r2SCAN with HSE06 band edges gives an O_i center in Ca2HfO4 [Pbam] (remark: further charges may be stable) a (+/0) charge transition level above the VBM of 0.96 eV, a donor ionization energy (+/0) of 4.51 eV, an acceptor ionization energy (0/−) of 2.26 eV, a (0/−) charge transition level below the CBM of 3.21 eV, a (−/2−) charge transition level above the VBM of 2.29 eV and a (−/2−) charge transition level below the CBM of 3.17 eV.
r2SCAN+U gives the (10-10) surface plane of SrCaVF6 [P-31c] (outermost layer Ca (out of CaVF2), subsurface 2 F, VF2 (out of CaVF2) and 2 F) an E_surf of 0.8 J/m^2.
r2SCAN+rVV10 gives the (110) surface plane of antifluorite K2PtCl6 [Fm-3m] (outermost layer 2 Cl, subsurface K2PtCl2, from the bulk band edges) an electron affinity of 5.5 eV.
HSE06 predicts that Hf on In's site next to W on In's site in bixbyite In2O3 [Ia-3] has a pair binding energy (Hf_In[+] + W_In[3+] + e⁻ ⇌ (Hf_In-W_In)[3+], positive if bound) of -0.51 eV.
r2SCAN with HSE06 band edges predicts that a N_In center in InGaN2 [Pmc21] has a (2+/0) charge transition level above the VBM of 0.83 eV and a (2+/0) charge transition level below the CBM of 0.76 eV.
r²SCAN predicts that the Li_Ga-Li_Ga associate in monoclinic Ga2O3 has an acceptor ionization energy (0/−) of 0.90 eV and a (−/3−) charge transition level above the VBM of 1.31 eV.
r²SCAN predicts that the (011) surface plane of SrYCuSe2S [Cmcm] (outermost layer Cu, subsurface Se) has a filled surface-state level above E_v of 0.52 eV and an average surface stress (f_xx + f_yy)/2 (positive in tension) of 1.0 N/m.
r²SCAN predicts that the (100) surface plane of Sr2C3 [Fdd2] (outermost layer SrC, subsurface C, from the bulk band edges) has an ionisation energy of 2.4 eV.
r2SCAN+U gives the (10-11) surface plane of rhombohedral LaFeO3 [R-3c] (outermost layer a half-occupied layer of LaO, subsurface O, from the bulk band edges) an electron affinity of 2.1 eV.
HSE06 gives the (0001) surface of Ag3NSeO3 [R3c] (ending in half a plane of Ag over Se, from the bulk band edges) an ionisation energy of 6.2 eV.
r2SCAN+rVV10 gives the (100) surface of pyrite-type MgTe2 [Pa-3] (ending in Te over Mg) a computed energy gap at the surface of 1.34 eV.
r²SCAN predicts that the (10-11) surface plane of Zr2InN [P63/mmc] (outermost layer N, subsurface In) has a workfunction of 4.0 eV.